Computed values

Calculations on the CoPd(100) surface (C2/m, No. 12) (8.7 Å thick) with GGA-PBE yield a net magnetization of 1.15 μB/atom.
With r²SCAN, we obtain for L12 Fe3Ga (Pm-3m, No. 221) a net magnetization of 1.82 μB/atom.
Calculations on the Ni2TiW(110) surface (P4/mmm, No. 123) (7.5 Å thick) with GGA-PBEsol yield a net magnetization of 0.00 μB/atom.
Calculations on Fe2Ni3Pt (P4/mmm, No. 123) with GGA-PBEsol yield a net magnetization of 1.23 μB/atom.
Calculations on a sheet of MnPtS3Se with GGA-PBE yield a net magnetization of 0.50 μB/atom.
With GGA-PBEsol, we obtain for the (11-20) surface of FePd (R-3m) (8.0 Å film) a net magnetization of 1.63 μB/atom.
With GGA-PBEsol, we obtain for Ti2CrN3 (Immm) a net magnetization of 0.33 μB/atom.
With PBE+D3(BJ), we obtain for VAsBr (P3m1) a net magnetization of 0.24 μB/atom.